DFT results

r2SCAN predicts that Ag [Fm-3m] (in tension along [211], other stresses relaxed) has a true tensile stress at 1% strain of 0.75 GPa, a true tensile stress at 2.5% strain of 1.87 GPa, a true tensile stress at 5% strain of 3.59 GPa and a true tensile stress at 7.5% strain of 4.91 GPa.

r2SCAN gives ScN [Fm-3m] (in tension along [111], other stresses relaxed) (remark: past the first instability in r2SCAN) a true tensile stress at 25% strain of 81.6 GPa, a true tensile stress at 27.5% strain of 85.4 GPa, a true tensile stress at 30% strain of 88.4 GPa, a true tensile stress at 32.5% strain of 90.7 GPa, a true tensile stress at 35% strain of 91.5 GPa and a true tensile stress at 37.5% strain of 92.7 GPa.

RPBE gives BN [P6₃mc] (wurtzite, uniaxial tension along [0001], all other stress components relaxed) a true tensile stress at 12.5% strain of 16.8 GPa.

rev-vdW-DF2 gives WSe₂ [P6₃/mmc] (2H phase, stretched in the [101̄0] direction, transverse and shear stresses relaxed) a true tensile stress at 30% strain of 22.7 GPa and a true tensile stress at 32.5% strain of 22.0 GPa.

RPBE gives NbAl3 [I4/mmm] (D022 structure, under a constant hydrostatic tension of 2 GPa, in tension along [001], other stresses relaxed, stress and strain counted from the hydrostatic state) a true tensile stress at 1% strain of 2.33 GPa, a true tensile stress at 2.5% strain of 5.62 GPa, a true tensile stress at 5% strain of 10.6 GPa, a true tensile stress at 7.5% strain of 14.8 GPa, a true tensile stress at 10% strain of 18.4 GPa and a true tensile stress at 12.5% strain of 21.2 GPa.

RPBE gives Cu [Fm3̄m] (uniaxial deformation normal to the (100) planes, Poisson effect suppressed) (remark: past the first instability in r2SCAN) a true tensile stress at 15% strain of 15.8 GPa.

RPBE predicts that BAs [F4̄3m] (uniaxial deformation normal to the (100) planes, Poisson effect suppressed) has a true tensile stress at 18% strain of 35.6 GPa, a true tensile stress at 21% strain of 39.3 GPa, a true tensile stress at 24% strain of 42.0 GPa, a true tensile stress at 27% strain of 43.8 GPa, a true tensile stress at 30% strain of 44.6 GPa and a true tensile stress at 33% strain of 44.8 GPa.

RPBE predicts that SiC [P6₃mc] (wurtzite, uniaxial tension along [0001], all other stress components relaxed) has a true tensile stress at 15% strain of 42.9 GPa, a true tensile stress at 16.2% strain of 42.3 GPa and a true tensile stress at 17.5% strain of 40.9 GPa.

r2SCAN predicts that an ordered alloy with Ge on 1 of 16 Ru sites in Ru [P63/mmc] (neutral Ru15Ge cell of symmetry P-6m2, in tension along [0001], other stresses relaxed) (remark: run without spin, though a magnetic state lies lower at the highest stress) has a true tensile stress at 11.2% strain of 33.5 GPa, a true tensile stress at 12.5% strain of 33.0 GPa and a true tensile stress at 15% strain of 31.1 GPa.

r2SCAN predicts that W₅Si₃ [I4/mcm] (structure type W₅Si₃, tensile axis ∥ [110], other σ_ij = 0) has a true tensile stress at 1% strain of 4.08 GPa, a true tensile stress at 2.5% strain of 9.55 GPa, a true tensile stress at 5% strain of 17.0 GPa, a true tensile stress at 7.5% strain of 22.3 GPa and a true tensile stress at 10% strain of 25.8 GPa.

PBEsol gives VN [Fm3̄m] (under uniaxial tension along [111], all other stress components relaxed) (remark: in r2SCAN the structure is unstable, or nearly so, even before it's strained) a true tensile stress at 1% strain of 3.70 GPa, a true tensile stress at 2.5% strain of 8.87 GPa, a true tensile stress at 5% strain of 16.6 GPa, a true tensile stress at 7.5% strain of 23.0 GPa, a true tensile stress at 10% strain of 28.0 GPa and a true tensile stress at 12.5% strain of 33.4 GPa.

PBEsol predicts that an ordered alloy with P substituting for 1 of 16 Mo atoms in Mo [Im3̄m] (neutral Mo₁₅P supercell, space group Pm-3m, uniaxial tension along [100], transverse stresses relaxed) has a true tensile stress at 12.5% strain of 23.9 GPa, a true tensile stress at 13.8% strain of 23.6 GPa and a true tensile stress at 15% strain of 22.5 GPa.